DFT results

Crystal & Symmetry & Case & Theory & Remark & Result & observed \\
\hline
Zr$_3$InN$_2$ & P6$_3$/mmc & P$_{\mathrm{N}}$, site fraction 1/12 & SevenNet-l3i5 (machine-learned potential) & - & ΔE$_{sub}$ 1.40 eV & - \\
Zr$_3$RhGa$_5$ & P$\bar{6}$2m & (10$\bar{1}$0) surface, 22.9-Å-thick slab & HSE06 & - & WF 3.59 eV & - \\
HfNiRu$_5$Zn & Amm2 & - & PBEsol & - & aggregate compressional wave velocity V$_P$ 5.317 km/s; polycrystalline shear wave velocity 2.498 km/s; elastic-constant Debye temperature T$_D$ 348.7 K & - \\
BeZnCd$_2$SeTe$_3$ & Cm & - & r2SCAN & - & cell volume per atom 28.6 Å^3/atom & - \\
SnTeS4 & P2/m & sheet, 4 layers & optPBE-vdW & - & electron affinity 5.34 eV & - \\
Ir7Ni & Fm-3m & Zn substituting for Ni, 1 in 4 & r2SCAN & - & electronic DOS in a window of about ±0.4 eV centered on the Fermi energy 0.869 states/eV per atom; near-E$_F$ spin polarization -14.70 %; cell spin magnetic moment 8.158 Bohr magnetons; largest single-site spin moment (m$_{max}$) 1.165 Bohr magnetons & - \\
Cu$_2$CrS$_4$ & P$\bar{4}$2m & ultrathin sheet, thickness 1 layer & HSE06 & doubtful: the run may have ended in a false, metastable or unconverged electronic or spin state & electron affinity 4.76 eV & - \\
RbCdInBr$_6$ & P312 & - & LDA & doubtful: it relaxed to a cell whose proportions differ from the given one's by over 8% & calculated energy band gap 2.29 eV & - \\
V2WRh & P4/mmm & (110) surface, 6.4 Å film & PBEsol & - & WF 4.77 eV & - \\
zinc oxide & - & As$_{\mathrm{Zn}}$, site fraction 1/24 & HLE16 & - & calculated largest gap near E$_F$ 2.188 eV; calculated occupied-unoccupied gap 0.000 eV & undoped ZnO (wurtzite, P63mc): band gap = 3.37 eV (bulk) \\
Ga$_3$PAsSb & Pm & Sn$_{\mathrm{Ga}}$ (site 6 of 6), site fraction 1/12 & PBEsol & doubtful & ΔE$_{sub}$ 1.11 eV & - \\
FeCu$_8$ & I4/mmm & (100) surface, 7.6-Å-thick slab & r2SCAN & not the ground state & WF 4.51 eV & - \\
Cd₂Cu₉Pr(100) slab & #127 & 8.3 Å film & PBEsol & - & total magnetic moment per atom 0.19 μB per atom & - \\
YPd$_5$Si & P4/mmm & neutral Si$_{\mathrm{Pd}}$ (11-fold site), 28-atom cell, chemical potentials of the pure elements & optB88-vdW & doubtful: it includes the strain energy of another functional's geometry & E$_{form}$ 2.01 eV & - \\
ScPd2AgGa2 & P-3m1 & (11-20) surface, 8.8 Å film & PBEsol & - & WF 4.46 eV & - \\
IrIn$_3$ & Pnma & (110) surface, 11.1-Å-thick slab & r2SCAN & - & WF 4.22 eV & - \\